DFT results

[r2SCAN meta-GGA] LaScMn6Rh6P8 in P-6m2, No. 187 (remark: doubtful: it includes the strain energy of another functional's geometry): mixing energy relative to ScMn3Rh3P4 and LaMn3Rh3P4 in the P-6m2 structure = 3.842 meV atom⁻¹